First-principles data

ordered Sn$_{0.0625}$Si$_{0.9375}$ (P3m1), neutral silicon vacancy (site 5 of 15), 64 atoms/cell; GFN1-xTB (tight binding); density of states within about 0.4 eV of the Fermi energy: 0.158 states/eV per atom
Zr$_2$PtPd$_5$ (Pbam); MS-PBEl; density of states within about 0.4 eV of the Fermi energy: 0.539 states/eV per atom
Mg$_2$RuCoSb$_2$ (C2/c), neutral cobalt vacancy, 24 atoms/cell; SOGGA; density of states within about 0.4 eV of the Fermi energy: 0.591 states/eV per atom; net spin magnetic moment per cell: 0.001 Bohr magnetons; maximum local spin moment: 0.001 Bohr magnetons
CaScNi2Al4 (Amm2), Cd substituting for Ca, 1 in 4; DFT-HSE06; density of states within about 0.4 eV of the Fermi energy: 0.363 states/eV per atom
Pt4GeSi (P4/mmm), As substituting for Ge, 1 in 4; DFT-r2SCAN; density of states within about 0.4 eV of the Fermi energy: 0.257 states/eV per atom
YRh$_2$NiB (P2/m); DFT-r2SCAN; density of states within about 0.4 eV of the Fermi energy: 0.134 states/eV per atom
TlSe-type In$_{0.5}$Ga$_{0.5}$Se (I4/mcm); WC; density of states within about 0.4 eV of the Fermi energy: 0.146 states/eV per atom
WMo$_5$N$_3$ (P3m1), neutral molybdenum antisite on the tungsten site, 36 atoms/cell; DFT-r2SCAN; density of states within about 0.4 eV of the Fermi energy: 0.554 states/eV per atom
YLuNBi (P4/nmm); vdW-DF-cx; density of states within about 0.4 eV of the Fermi energy: 0.131 states/eV per atom
Sr$_2$Ga$_3$ (Fdd2), tin at the gallium position (10-fold site), 1/18 substitution; BEEF-vdW; density of states within about 0.4 eV of the Fermi energy: 0.517 states/eV per atom
NbRh$_2$Zn (I4/mmm), neutral rhodium vacancy, 32 atoms/cell; DFT-HSE06; density of states within about 0.4 eV of the Fermi energy: 0.353 states/eV per atom
VMo$_4$Ge$_3$ (C2/c); DFT (LDA); density of states within about 0.4 eV of the Fermi energy: 0.634 states/eV per atom
Y$_8$Ru (P-62m), neutral interstitial helium, 27 atoms/cell; DFT-PBEsol; density of states within about 0.4 eV of the Fermi energy: 1.187 states/eV per atom
Mg$_2$CoAl$_3$ (P6$_3$/mmc), neutral magnesium antisite on the cobalt site, 36 atoms/cell; DFT-PBEsol; density of states within about 0.4 eV of the Fermi energy: 0.426 states/eV per atom
NbRuNiAl (I-4m2), iridium at the ruthenium position, 1/8 substitution; SOGGA11; density of states within about 0.4 eV of the Fermi energy: 0.690 states/eV per atom
PuSF (P4/nmm); DFT-r2SCAN (remark: doubtful); density of states within about 0.4 eV of the Fermi energy: 0.704 states/eV per atom; spin polarization near the Fermi level: 100 %
CoPd$_2$Ni$_5$ (R3m), lithium at the nickel position (site 3 of 5), dopant: Li, 5%; DFT-r2SCAN; density of states within about 0.4 eV of the Fermi energy: 1.036 states/eV per atom; spin polarization near the Fermi level: -72.97 %; net spin magnetic moment per cell: 24.13 Bohr magnetons; maximum local spin moment: 2.072 Bohr magnetons
LaRuRhAs$_2$ (I-4m2), neutral lanthanum vacancy, 25 atoms/cell; r2SCAN+D3(BJ); density of states within about 0.4 eV of the Fermi energy: 0.478 states/eV per atom
Pd$_8$AgZn$_2$ (Immm); DFT-r2SCAN; density of states within about 0.4 eV of the Fermi energy: 0.847 states/eV per atom
LaRu$_2$Zn$_2$C (P4/mmm), boron at the carbon position, 1/4 substitution; SOGGA; density of states within about 0.4 eV of the Fermi energy: 0.519 states/eV per atom
Sr$_2$Zn$_4$In$_3$Ge (C222); DFT-r2SCAN; density of states within about 0.4 eV of the Fermi energy: 0.359 states/eV per atom
Zr$_3$Pd$_5$ (P4/mmm), cadmium at the palladium position (site 2 of 3), 1/20 substitution; DFT-r2SCAN; density of states within about 0.4 eV of the Fermi energy: 0.571 states/eV per atom
TaWIr$_6$ (P4/mmm), neutral iridium vacancy (site 2 of 2), 32 atoms/cell; SOGGA; density of states within about 0.4 eV of the Fermi energy: 0.468 states/eV per atom
CuAl3 (P-3m1); r2SCAN-L; density of states within about 0.4 eV of the Fermi energy: 0.356 states/eV per atom
YRh$_3$Sn$_2$ (P6mm), bismuth at the tin position, 1/12 substitution; r2SCAN+SOC; density of states within about 0.4 eV of the Fermi energy: 0.306 states/eV per atom
Sc$_3$TiN$_4$ (Cmmm), neutral nitrogen vacancy (next to 4 Sc and 2 Ti), 32 atoms/cell; r2SCAN+D3(BJ)-ATM; density of states within about 0.4 eV of the Fermi energy: 0.223 states/eV per atom
Sc$_8$SiAs$_3$Te$_4$ (R-3m), neutral arsenic antisite on the scandium site (next to 3 As and 3 Te), 32 atoms/cell; DFT-HSE06; density of states within about 0.4 eV of the Fermi energy: 0.300 states/eV per atom
Sc$_2$BiS (R-3m), tungsten at the bismuth position, 1/7 substitution; DFT-PBEsol; density of states within about 0.4 eV of the Fermi energy: 0.622 states/eV per atom
Ta4Al3 (P6/mmm), W substituting for Ta (8-fold site), 1 in 16; DFT-r2SCAN; density of states within about 0.4 eV of the Fermi energy: 0.707 states/eV per atom
TiNiCuAl (Imm2); r2SCAN+rVV10; density of states within about 0.4 eV of the Fermi energy: 0.484 states/eV per atom
CoGaSn (F-43m); revTPSS; density of states within about 0.4 eV of the Fermi energy: 0.692 states/eV per atom
Ti5Ge3 (P-31m), Sn substituting for Ge, 1 in 18; DFT-r2SCAN; density of states within about 0.4 eV of the Fermi energy: 0.684 states/eV per atom